Computed values

* Y$_2$Pt$_4$Al$_3$Ge (space group P-4m2, no. 115): DFT-r2SCAN mean Bader charge (Y) 1.82 e, mean Bader charge (Pt) -2.36 e, mean Bader charge (Al) 1.91 e, mean Bader charge (Ge) 0.09 e